DFT results

[DFT-r2SCAN] Sn₄S₂OSe₃Te₂ [Pm, no. 6] (remark: doubtful: it includes the strain energy of another functional's geometry): mixing energy relative to Sn₄S₃Se₃Te₂ and Sn₄O₃Se₃Te₂ in the Pm structure = 25.14 meV atom⁻¹